Simulation summary

formula & space group & theory & plasma frequency [eV] & rms Fermi velocity [×10⁵ m/s] & resistivity times mean free path [×10⁻¹⁶ Ω m²] & lowest plasma frequency [eV] & highest plasma frequency [eV] & resistivity times mean free path along best axis [×10⁻¹⁶ Ω m²] \\
\hline
AuPr2P3 & Pnma & r2SCAN & 1.36 & 4.32 & 119 & 0.85 & 1.92 & 66.6 \\